Simulation summary

Task: estimate the PBE result for TaNbO5 (Pmc21) (-1.5% biaxial strain in the (001) plane).
Answer: hole mass (harmonic mean over directions) 4.347 m_e

Q: What does PBEsol give for Cs2LiGaH4F2 (C2/m) (+2% uniaxial strain along [001], other dimensions held) (remark: doubtful)?
A: The hole mass (harmonic mean over directions) is 0.969 m_e.

Task: estimate the PBE+D3(BJ) result for Zn10SSe8Te (Cm) (-3% biaxial strain in the (001) plane, other dimensions held) (remark: doubtful).
Answer: hole mass (harmonic mean over directions) 0.335 m_e

Task: estimate the r2SCAN result for tetragonal strontium titanium trioxide (I4/mcm, No. 140) (remark: doubtful).
Answer: hole mass (harmonic mean over directions) 1.434 m_e

Q: What does PBE give for MgBiSbSe4 (C2/m, No. 12) (+2% uniaxial deformation along [100]) (remark: doubtful: the differences between the cells may be largely numerical noise or rounding)?
A: The hole mass (harmonic mean over directions) is 0.963 m_e.

Task: estimate the PBEsol result for tripotassium bismuthide (Fm-3m, No. 225) (2 GPa) (remark: doubtful).
Answer: hole mass (harmonic mean over directions) 0.332 m_e

Task: estimate the PBEsol result for Rh2O3(III)-type diindium trioxide (+0.75% shear, axes [100] and [001]) (remark: doubtful).
Answer: hole mass (harmonic mean over directions) 2.463 m_e

Task: estimate the PBE result for c-zirconium(IV) oxide (5 GPa).
Answer: hole mass (harmonic mean over directions) 0.708 m_e

Task: estimate the PBE result for NaBaZrBiO6 (P4/nmm, No. 129) (-1.5% uniaxial deformation along [110]) (remark: doubtful).
Answer: hole mass (harmonic mean over directions) 1.459 m_e

Q: What does PBE give for Si2GeO6 (C222, No. 21) (+3% biaxial strain parallel to (001)) (remark: doubtful)?
A: The hole mass (harmonic mean over directions) is 2.946 m_e and the energy relative to the unstrained cell is 9.345 meV/atom.

Q: What does PBEsol give for ScGaN2 (scandium gallium nitride) (P3m1, No. 156)?
A: The hole mass (harmonic mean over directions) is 2.378 m_e.

Task: estimate the PBE+D3(BJ) result for CdSnO2 (cadmium tin oxide) (P4mm, No. 99) (constrained to the MgSnO2 lattice).
Answer: hole mass (harmonic mean over directions) 1.064 m_e